Compound  Space group  Case  Functional  Remark  Result
non-crystalline InGaZnO4 formed by cooling at 3 kelvin per picosecond  -  O atom (bonded to 1 In, 1 Ga and 1 Zn; 2.88 Å from the defect) at an O vacancy holding one H (charge -1; as H on metal; the missing O was bonded to 1 In, 1 Ga and 1 Zn; nearest metals In at 1.7 Å, Ga at 1.8 Å, Zn at 2.1 Å, Zn at 2.8 Å and Ga at 3.1 Å)  r²SCAN  not checked against measurements; a learned potential made the glass; metals trap two of the electrons, and in HSE06 such forms are almost never as stable as charge +1; without the cell's charged background, about 0.2 eV higher per unit of positive charge; with the core hole its sign may differ  O 1s XPS binding energy shift (initial-state approximation) referenced to the mean of all O sites in the defect-free film -0.14 eV; change in the atom's initial-state O 1s binding energy on introducing the defect -0.17 eV
amorphous SiO2 film surface with an areal OH density of 4.1/nm²  -  reaction Ru(tmm)(CO)3 → Ru(tmm)(CO)2* + CO (Ru(tmm)(CO)3 = tricarbonyl(trimethylenemethane)ruthenium) at a full inhibitor layer of benzotriazole (bound by benzotriazole + OH* → C6H4N3* + H2O; 2.1 per nm²), at a gas pressure of 10 Pa, in a 1.45 nm² simulation cell  transition-state theory on r2SCAN+rVV10  not checked against measurements; an unconfirmed saddle; one patch of a glass that a learned potential made; the slab has a lower form; with estimated vibrations  log10(ν / s⁻¹) of the reaction out of the adsorbed state at 250 °C 11.9; log10 k_fwd (k_fwd in s⁻¹, adsorbed reactant) at 250 °C -8.7
the gas-phase dissociation SiPh(OMe)3 → Si(OMe)3 + Ph  -  -  B2GP-PLYP-D3(BJ)//ωB97X-D3(BJ)  not checked against measurements  D_0 4.61 eV
splitting of surface-bound PH into adsorbed hydrogen and phosphorus atoms on Al-terminated RuAl(100)  -  -  rev-vdW-DF2  -  breaking P-H bond distance at the TS 1.89 Å; ν_imag of the transition state (magnitude, slab frozen) 530 cm-1; net Bader charge of the adsorbate at the transition state -1.81 e; ZPE correction to the forward barrier -0.06 eV
xenon–mercury neutral-atom pair in isolation  -  lowest state found, φ defined by V(r) = (Z_1Z_2e²/4πε_0r)φ(r)  scalar-relativistic r2SCAN  not checked against measurements  φ(r = 2.6 Å) 5.72e-05; φ(r = 2.8 Å) 3.32e-05; φ(r = 3 Å) 1.84e-05; φ(r = 3.25 Å) 7.85e-06; φ(r = 3.5 Å) 2.51e-06; φ(r = 3.75 Å) 4.18e-08
4H-silicon carbide  -  chromium-on-silicon substitution (Cr_Si), k configuration on the Si sublattice, M(q = 0) = 2 μ_B, M(q = -1) = 3 μ_B  DD-r2SCAN  -  total mass-weighted distortion ΔQ (0/-1) 0.77 amu^½ Å; peak atomic displacement for the 0/-1 charge-state pair 0.11 Å
aqueous conversion of [Co(HO2)(OH)(H2O)4] (octahedral, quartet, ligand bound by 1 O, protonated at O) to [Co(HO2)(OH)(H2O)3] (trigonal bipyramidal, quartet, ligand bound by 1 O, protonated at O)  -  balanced by liquid water; ligand, in any protonation state: peroxide  LC-ωPBE-D3(BJ)/SMD//B3LYP-D4 with no outer waters  not checked against measurements  standard Gibbs energy difference (products − reactants) at 25 °C -15.1 kJ/mol
N-doped amorphous In-Ga-O (one N_O, In:Ga = 1:5)  -  O site, originally CN = 3 with r(O–Ga) = 1.87, 1.91, 1.92 Å  HSE06  a learned potential made the glass; not checked against measurements, and a related check on crystals missed; one site in one model  O vacancy filling energy relative to ½N2 (q = 0 empty, q = -1 filled, EF at the CBM, negative if exothermic) -0.20 eV; O vacancy filling energy relative to ½N2 (q = +2 empty, q = -1 filled, EF at the CBM, negative if exothermic) 0.09 eV
InAs (indium arsenide)  F-43m, no. 216  full screw dislocation, Burgers vector 1/2⟨110⟩, line along ⟨110⟩, core structure: glide set, reconstructed with a double period, dipole array with cores 21 Å apart  r²SCAN  the same calculation in HSE06 missed its lab check  HOMO position above bulk Ev, bulk bandgap 0.08 eV 0.04 eV; E_LUMO − E_VBM(bulk) (bulk Eg = 0.08 eV) 0.20 eV
Hf0.5Zr0.5O2 (polar orthorhombic, Pca2_1) co-doped with Al on 6.25% and Ge on 3.12% of cation sites, with charge-compensating vacancies on 1.56% of the O sublattice  -  zero stress, single Zr15Hf14Al2GeO63 SQS, homogeneous polarization switching via the tetragonal phase  r2SCAN+rVV10  not checked against measurements; the tetragonal structure is distorted  ΔEsw (switching barrier) 54.1 meV per formula unit; ΔE(reversed − initial), same dopant site occupancy 50.0 meV per formula unit; spontaneous polarization Ps (half the switched charge along c) 38.3 μC/cm2
Rh(111) with Zn on 1/4 of the lattice sites of the first layer  -  -  RPBE  the added element's arrangement is assumed  vacuum work function 4.8 eV
Mo(CH2CHCHCH2)2* → Mo(CH2CHCHCH2)(CH2CHCCH2)* + H* on Mo(110)  -  -  optB88-vdW//rev-vdW-DF2  the same calculation in rev-vdW-DF2 missed its lab check; the barrier may be far too high, as the path may not begin at the reactant's lowest pose  activation barrier relative to the adsorbed reactant 1.06 eV